Calculated properties

Compound  Symmetry  Functional  Remark  Average volume per atom [Å^3/atom]
BaAuGa2  R-3m  r2SCAN  -  26
CdI2-type VBr2  P-3m1  rVV10  not the ground state  26
Zr3TeSe2  R32  optPBE-vdW  -  22
Ga2Al3P5  R3m  PBEsol  -  20